formula & system & method & remark & result \\
\hline
reaction CH3OH* → CH3* + OH* on Ru(0001) precovered with 1.9 (EtCp) per nm² & 1.59 nm² cell & harmonic transition-state theory on RPBE//rev-vdW-DF2 & a structure isn't fully relaxed & log10 k_fwd (s⁻¹) at 200 °C -4.9; log10 k_fwd (s⁻¹) at 300 °C -1.7; log10 k_fwd (s⁻¹) at 400 °C 0.6; log₁₀(k_−1/s⁻¹), reverse step, per site with θ = 1 for each reacting adsorbate, T = 300 °C -2.0; log10 of the reactive sticking coefficient at 300 °C, neglecting site blocking by the layer -17.5 \\
bond scission of adsorbed CO2 that gives CO* and O* on molybdenum (110) & - & harmonic transition-state theory on rev-vdW-DF2 & this method missed its lab check on barriers & log10 k_fwd (s⁻¹) at 200 °C 11.0; log10 k_fwd (s⁻¹) at 300 °C 11.4; log10 k_fwd (s⁻¹) at 400 °C 11.8; log₁₀(k_−1/s⁻¹), reverse step, per site with θ = 1 for each reacting adsorbate, T = 300 °C -2.7; log10 γ at 300 °C, γ = reaction probability per gas-surface collision 0.0 \\
reaction RhCp(CO)2* → Rh(cyclo[CCHCHCHCH])(CO)2* + H* on Rh(111) precovered with 5.1 H per nm² & 1.57 nm² cell & harmonic transition-state theory on RPBE//rev-vdW-DF2 & may be too fast, as any rise to the separated fragments isn't counted & log10 k_fwd (s⁻¹) at 200 °C 1.2; log10 k_fwd (s⁻¹) at 300 °C 3.1; log10 k_fwd (s⁻¹) at 400 °C 4.5; log10 of the reactive sticking coefficient at 300 °C, neglecting site blocking by the layer -3.9 \\
CH2NH2* dissociation to CH2* and NH2* on the silicon-terminated (021) surface of C49-phase TiSi2 (a < c < b setting) & - & harmonic transition-state theory on rev-vdW-DF2 & this method missed its lab check on barriers & log10 k_fwd (s⁻¹) at 200 °C -2.0; log10 k_fwd (s⁻¹) at 300 °C 0.7; log10 k_fwd (s⁻¹) at 400 °C 2.6; log₁₀(k_−1/s⁻¹), reverse step, per site with θ = 1 for each reacting adsorbate, T = 300 °C -7.5 \\
decomposition of adsorbed Ir(CH2CHCH2)(CH2CHCH) to adsorbed Ir(CH2CHCH2) and adsorbed CH2CHCH on the Ir(211) surface & - & harmonic transition-state theory on r²SCAN+rVV10//rev-vdW-DF2 & the same calculation in rev-vdW-DF2 missed its lab check on barriers & log10 k_fwd (s⁻¹) at 200 °C 7.4; log10 k_fwd (s⁻¹) at 300 °C 8.4; log10 k_fwd (s⁻¹) at 400 °C 9.1; log₁₀(k_−1/s⁻¹), reverse step, per site with θ = 1 for each reacting adsorbate, T = 300 °C 5.1 \\